With r²SCAN, we obtain for Zr6CoAu2 [P-62m] a unscreened plasma energy of free electrons of 3.16 eV, a least unscreened plasma energy over polarisations of 2.38 eV, a lowest plasmon of 14.93 eV, a plasmonic quality −ε1/ε2 at 633 nm of 0.29, a sunlight absorbed by an opaque piece of 39 % and a daylight through a 10 nm film of 24 %.

With r²SCAN, we obtain for ScMnNiP<sub>2</sub> [#119] an absorption of a small sphere in water (400 to 700 nm) of 16 μm²/μm³ and an absorption of a small sphere in water (700 to 1350 nm) of 3.3 μm²/μm³.

With r²SCAN, we obtain for Y<sub>7</sub>Ga<sub>3</sub>N<sub>2</sub> [#65] a field gradient Vzz (N) of -1.63 ×10²¹ V/m², a field gradient's asymmetry (N) of 0.54, a quadrupole coupling size (N) of 0.808 MHz and a highest NQR line (N) of 0.716 MHz.

With r2SCAN+rVV10 shifted to the HSE06 gap, we obtain for β-tungsten(VI) chloride a refractive index at long wavelengths of 2.35, an electronic permittivity of 5.52, a refractive index at 589 nm of 2.68, a birefringence at long wavelengths of 0.091, a birefringence at 589 nm of 0.204 and an onset of direct absorption at 1 per μm of 2.71 eV.

With r2SCAN+rVV10, we obtain for Na2HfSnTe4 [P2/m, no. 10] a wavelength (dip in reflectance) of 570 nm and a reflectance (dip in reflectance) of 30 %.

Calculations on MnPtCuGa [#216] with r²SCAN yield a permittivity at 633 nm (ε1) of -3.3 and a permittivity at 633 nm (ε2) of 10.

With r²SCAN, we obtain for Y<sub>5</sub>Ag<sub>2</sub>Sb [#140] a field gradient Vzz (Ag) of 3.94 ×10²¹ V/m², a field gradient's asymmetry (Ag) of 0.33, a field gradient Vzz (Sb) of -3.81 ×10²¹ V/m², a field gradient's asymmetry (Sb) of 0.00, a quadrupole coupling size (Sb) of 50.0 MHz and a highest NQR line (Sb) of 15.0 MHz.

With r2SCAN + SOC, we obtain for K4BeBi2 [R-3m] a valence spin splitting of 0.00 meV, a valence spin splitting coefficient α of 0.00 eV Å, a conduction spin splitting of 0.00 meV and a conduction spin splitting coefficient α of 0.00 eV Å.